Calculated properties

Compound, Symmetry, Case, Method, Remark, Result
IrBiSe, "P2₁3, No. 198", "(001) surface plane, 12.6 Å thick", PBEsol, -, surface energy per unit area 1.1 J m⁻²
Cd4ZnSeTe4, Cm, -, PBEsol, -, lattice parameter a 7.745 Å; length of lattice vector b 4.471 Å; unit cell dimension c 18.49 Å
Hf₂Ta₅MoC₆, "P1, No. 1", "neutral molybdenum-on-hafnium antisite (MoHf) (site 2 of 2), supercell of 28 atoms", MS-B86bl, -, density of states N(E) averaged over approximately EF ± 0.4 eV 0.344 states/eV per atom
Cd₃SSeTe, "Cc, No. 9", "(010) surface plane, 7.5 Å thick", HSE06, -, calculated Eg^dir 2.202 eV
2H-gallium arsenide, -, "bismuth substitutional on arsenic (BiAs), on 1 of 24 sublattice sites", PET-OMat-S (machine-learned potential), -, substitution energy E_sub 1.2 eV
GdSeO₃Cl, "Pnma, No. 62", "(010) surface plane, 3.5 Å thick", HSE06, -, E_vac − E_CBM 1.9 eV
Zr₃MoV₂Si₃, "Amm2, No. 38", -, PBEsol, -, average volume per atom 16 Å³ per atom
CuGe₂P₃, "Imm2, No. 44", "neutral oxygen at an interstitial site (Oᵢ), 30-atom cell, μi = μi(pure element)", BEEF-vdW, doubtful: it includes the strain energy of another functional's geometry, E_form -1.0 eV
TiRhCuAl, "F-43m, No. 216", "zinc substitutional on aluminum (ZnAl), on 1 of 8 sublattice sites", SevenNet-0 (machine-learned potential), -, substitution energy E_sub 0.6 eV
In6GaAlN8, Cm, "neutral N vacancy (site 3 of 8), 32-atom cell, from the pure elements", HSE06, doubtful: it includes the strain energy of another functional's geometry, E_form 3.1 eV
scheelite-type scandium vanadate, "I4₁/a, No. 88", "chromium substitutional on vanadium (Cr_V), on 1 of 4 sublattice sites", PBEsol, -, net spin magnetization integrated over the cell 1 μ_B; maximum site-projected spin moment 0.756 μ_B
Mn2SnF6, P-31m, "(11-20) surface, 11.1 Å film", HSE06, -, calculated band gap 4.5 eV
BiF3, P-3c1, -, HISS, -, calculated Eg^dir 7.586 eV
Nb₂Te₃, "P2₁/m, No. 11", "neutral tellurium-site vacancy (VTe) (3-fold site), in the tellurium-rich limit, using a cell of 30 atoms", PET-MAD-S 1.6 (machine-learned potential), -, E_form 2.8 eV
Sc₂CoRh₃Sn₂, "Fmmm, No. 69", -, PBEsol+DMFT, -, largest persistent d-electron local moment in the paramagnet 0.369 μ_B; largest instantaneous d-shell magnetic moment 1.448 μ_B
MnTeMoO₆, -, "neutral oxygen-site vacancy (VO) (site 3 of 3) in a sheet, supercell of 36 atoms", PBEsol, -, net spin magnetization integrated over the cell 20 μ_B; maximum site-projected spin moment 4.188 μ_B